A neutral C-on-N antisite defect (site 1 of 2) in Zr8Al2C3N3 (No. 164) (cell size N_atoms = 48) was studied in r2SCAN, where its mean outward shift of the defect site's first shell of neighbours equals -0.015 Å and its largest shift of a host atom equals 0.037 Å.